near-interfacial C-site Si in the SiO2/4H-SiC(1-100) system (4H-SiC region, 5.6 Å from interface no. 1, 4 Si in the site's first coordination shell) was studied in HSE (remark: one site in one model), where its net spin moment (charge state +2) equals 2 μB, its length of the Si atom's shortest bond, to Si (charge state +2) equals 2.170 Å, its intrinsic atomic orbital (IAO) charge of the Si atom (charge state +2) equals 0.02 e and its largest Hirshfeld spin of one atom, on Si (charge state +2) equals 0.44 μB. V_O with 2 added H near the a-HfO2/a-SiO2 interface (2.0 angstroms inside the HfO2 (amorphous) from interface 1) was studied in HSE (remark: one site in one model), where its net spin moment (charge state +1) equals 1 μB and its largest Hirshfeld spin of one atom, on Hf (charge state +1) equals 0.33 μB.